Calculated properties

## m-Hf0.5Zr0.5O2 (110) slab in vacuum (P21/c, 8 cation layers), alternating planes of hafnium and zirconium, uptake of 3 NH3 per 38 Å² cell on each face
r²SCAN+rVV10 results
remark: not checked against measurements; some molecules are loosely bound and turn easily; sensitive to the arrangement of H
deviation of the cation interplanar spacing d_7,8 from its bulk value (planes indexed from the higher-vacuum-level surface): -4.8 %

## thermal ALD cycle W(C6H6)2 / purge / H2O2 / purge for W on W(110), doses: 10 Pa for 2 s then 100 Pa for 10 s, with 5 s purges
a mean-field microkinetic model on RPBE//rev-vdW-DF2 (worse than guessing on published processes) results
remark: this model missed its lab check; the model has no sink for the precursor's carbon, so any that stays limits growth; saturation is unsure, as dense layers rebuild the surface; no growth of W, with solid WO3 favoured; that may be false, as this functional puts deposition too far uphill
net W GPC at 200 °C: 0.00 atoms/nm²

## Si-H cleavage reaction between the HF2⁻ anion and the native oxide layer on Si in aqueous media (cluster model: Si(OSiH3)2(SiH3)-H), 3 additional explicit water molecules, 1 M etchant, associative mechanism
LC-ωPBE-D3(BJ)/SMD//B3LYP-D4 results
remark: this method missed its lab check
activation free energy at 25 °C (largest rise from the reactants or any earlier minimum): 65.1 kJ/mol
lg(k/s⁻¹) per bond from Eyring theory at 25 °C and c(etchant) = 1 mol/L: 1.4

## missing oxygen atom with 2 added hydrogen atoms near the monolayer-WS2/amorphous-HfO2 interface, 1.1 Å into the a-HfO2 from interface 1
HISS results
remark: one site in one model; a metastable level in HSE06; the same calculation in HSE06 missed its lab check
ε(+1/0) − E_VBM (monolayer WS2): 1.30 eV

## amorphous InGaZnO4 with 6.9 OH groups/nm², Mo atom (in F4Mo; bonded to 4 F, and to 2 O of the surface) of the adsorbed product of the step O-H* + O-MoF5* → (O)2MoF4* + HF (earlier: MoF6 binds at O-H and loses F as HF), θ = 0.86 nm⁻²
r²SCAN on r²SCAN+rVV10 geometries results
remark: one small patch, and a learned potential made the glass; the surface is metastable, as it has a lower form; the product may have lower forms
Bader atomic charge q(Mo) in the electronic ground state: 2.96 e

## the gas-phase ligand exchange Ti(CH3CH(CH3)O)4 + BH3 → TiH(CH3CH(CH3)O)3 + BH2OCH(CH3)2
ωB97X-D3(BJ) results
r(Ti–H) for the bond formed in the first product: 1.70 Å
Mayer bond order of the new Ti-H bond in the first product: 0.95
partial atomic charge (Hirshfeld) on Ti in product 1: 0.54 e
r(B–O) for the bond formed in the second product: 1.34 Å
Mayer bond order between the newly bonded B and O atoms in the second product: 1.39
Hirshfeld partial charge q(B) in the second product: 0.18 e

## reactant complex of the gas-phase protolysis Ir(acac)3 + CH3OH → Ir(CH3O)(acac)2 + Hacac, singlet; Hacac: acetylacetone (enol), acac: acetylacetonate
r²SCAN-D4//ωB97X-D3(BJ) results
remark: not checked against measurements
enthalpy relative to the separated reactants at 298 K: -35.8 kJ/mol

## SiH3SiH2 adsorbed on CsCl-type RuSi(110), Ru/Si termination, Cl precoverage 7.2 nm⁻², supercell area of 0.97 nm²
optB88-vdW//rev-vdW-DF2 results
remark: the same calculation in rev-vdW-DF2 missed its lab check on clean surfaces; the surface itself rearranges; an adsorbate has partly split
E_form using SiH4 gas and H2 gas as references: -1.07 eV

## α-cristobalite SiO2(101) with 4.9 single silanols per nm², band of the antisymmetric Si-O stretch of O bonded to two Si (one mode per cell) at the reacting site before the step Si-O-H* + HfCl4 → Si-O-HfCl3* + HCl (earlier: SiCl4 binds at O-H and loses Cl as HCl, then H2O replaces the grafted group's Cl with OH, releasing HCl (three times)), 1.6 nm² cell
rev-vdW-DF2 results
remark: such values missed their lab check in r2SCAN+rVV10
harmonic frequency: 1154 cm-1

## Si–C scission (cluster: SiF3-CH3, model for: low-k SiCOH, etchant: aq. F⁻), 6 additional explicit water molecules, 1 M etchant, associative mechanism
ωB97M-V/SMD//B3LYP-D4 results
remark: this method missed its lab check; the change with temperature is unreliable
activation free energy at 80 °C (largest rise from the reactants or any earlier minimum): 124.9 kJ/mol
lg(k/s⁻¹) per bond from Eyring theory at 80 °C and c(etchant) = 1 mol/L: -5.6

## ScF3(100) at its sixfold site, reaction Sc* + 3 F* + HBr(g) → Sc vacancy + ScF2Br(g) + HF(g) at a top Sc atom (originally bonded to 6 F), 1.62 nm² cell
HSE06-D3(BJ)//r²SCAN+rVV10 results
remark: r2SCAN+rVV10 missed its lab check on which materials etch; includes a rearrangement of the surface; the vacancy's form may be peculiar to r2SCAN+rVV10
overall ΔE per removed atom: 5.08 eV

## fully strained Al0.25Ga0.75N on (0001) GaN, Ga atom (bonded to 3 N at 1.86 to 1.87 Å; 2.4 Å from the defect's centre; 0.8 Å into the GaN from the interface at the Ga face (0001) of GaN) at an N vacancy (charge +3; 1.6 Å into the GaN from the interface at the Ga face (0001) of GaN) in a stack
r²SCAN ΔSCF on HSE06 geometries results
remark: atoms' shifts narrowly missed their lab check; one small model of the interface; the alloy is an ordered stand-in; a final state kept from drawing electrons into an empty level
Ga 2p BE shift (reference: mean line position inside defect-free GaN): 1.85 eV

## Ti substituting for Si at the coincidence interface of tetragonal WSi2(110) with Ti-terminated TiN(111), one solute atom per 0.71 nm², matched at 4:9 surface cells, rotated by 0.2°, TiN strained by 1.2% and 0.4%
r2SCAN results
remark: this method missed its lab check; an idealized interface, with no sites tried inside the TiN; the conductor would break within itself first
free-surface minus interface segregation energy per solute atom (Rice-Wang, negative = embrittling), with the solute on the TiN fracture surface: 1.57 eV
change in interfacial work of separation ΔW_sep per area, solute on the TiN side after fracture: 0.35 J m-2

## S-doped cubic BN (F-43m) with 6.25% of the N sites substituted (5.3×10²¹ cm⁻³), periodic dopants in the neutral charge state, lattice vectors of the r2SCAN-relaxed undoped host, spin-orbit effects omitted
HSE06 on r²SCAN geometries results
remark: not checked against measurements
electron Fermi energy (E_F − E_c) with the donors replaced by host atoms and their electrons compensated by jellium: 1.209 eV

## gaseous CHF2CH2, name: 2,2-difluoroethyl radical
binary-encounter-Bethe (BEB) theory on G0W0 levels//ωB97X-D3(BJ) results
remark: this method missed its lab check
peak total electron-impact ionisation cross-section: 6.95 Å²

## alpha-Al2O3 (R-3c), interstitial Ni, charge +1, spin 1/2, about Ci symmetry, nucleus: Al with 6 O at 1.83 to 1.99 Å, 3.7 Å from the atom with the most spin, mean of 2 alike
PBEsol on HSE06 geometries results
remark: the isotropic part lacks core polarization
²⁷Al isotropic hyperfine coupling constant: -2.06 MHz
²⁷Al anisotropic hyperfine constant b (A∥ = a + 2b): 0.33 MHz

## reaction H2O2* → 2 OH* on Rh(111) precovered with 1.9 (MeCp) per nm², supercell area of 1.57 nm²
RPBE//rev-vdW-DF2 results
remark: the clean surface's value is doubtful; the clean surface's cell may differ in width; the top lies below the separated reactants or products
ΔE_a,app (covered − clean), with gas-phase reference states: -0.07 eV

## Hf0.5Zr0.5O2, tetragonal, S.G. P42/nmc, cation sites 3.12% La and 3.12% P, σ = 0, single SQS configuration, Hf15Zr15LaPO64
LDA results
remark: the same calculation in r2SCAN+rVV10 missed its lab check
relative energy with respect to the ferroelectric Pca2_1 phase: -37.1 meV per formula unit

## 3C-silicon carbide (F-43m, no. 216), carbon-aluminum pair (C_Si–Al_Si), 3C polytype, charge 0, spin 1/2, about Cs symmetry, nucleus: Si with 4 C at 1.88 to 1.93 Å, 3.31 Å from the atom with the most spin, mean of 2 alike
DD-PBE0 on HSE06 geometries results
integrated spin magnetization in the atom's Voronoi volume: -0.001 electrons

## clean GaSb(110), etch step (*Cl)(*SbH)GaCl2 → the surface without it + GaCl3(g) (GaCl3 leaving; once the site has reacted with 3 HCl), 1.58 nm² supercell
RPBE//r²SCAN+rVV10 results
remark: not checked against measurements
ΔE_rxn (to separated products): 0.40 eV

## Ir(111) + 1/4 ML O (fcc hollows, 2×2), band of the bend of OH bonded to two Ir (the higher in wavenumber of 2 such; one mode per cell) at the reacting site after the step Ru(EtCp)2 → C14H17Ru* + H* (Ru(EtCp)2 dissociates at a C-H bond of an ethyl's CH3), 1.0 nm² surface cell
r²SCAN+rVV10 results
remark: not checked against measurements; the product may have lower forms
per-cell infrared absorption intensity for light polarized normal to the surface: 1.4 km/mol

## MoO2Br2 on Al-precovered Mo(321) (5.4 Al/nm²), supercell area of 1.11 nm²
optB88-vdW//rev-vdW-DF2 results
remark: the same calculation in rev-vdW-DF2 missed its lab check on clean surfaces; it may split as it lands; an adsorbed state may be short-lived
change in E_ads with respect to the pristine surface (positive = less strongly bound): 0.84 eV

## Ga atom occupying an Ti site in amorphous Ti35Al15N50, mean across local environments, one per site
PBEsol on r²SCAN geometries results
remark: not checked against measurements; a learned potential made the glass
substitution energy relative to bulk Ga and bulk Ti: 2.90 eV

## SiO2/Si(001) (model 3), O atom (bonded to 2 Si at 1.61 to 1.62 Å with an angle of 155°; 4.1 Å from the defect's centre; 0.3 Å into the amorphous SiO2 from the interface) at a Si vacancy with added 3 H (charge 0; spin moment 1 μB; 3.3 Å into the Si from the interface) in a stack
PBEsol ΔSCF on HSE06 geometries results
remark: atoms' shifts narrowly missed their lab check; one small model of the interface
contribution of initial-state effects to the oxygen 1s XPS shift compared with the same atom without the defect: -0.01 eV
O 1s chemical shift due to final-state effects, relative to the same atom in the defect-free system: 0.03 eV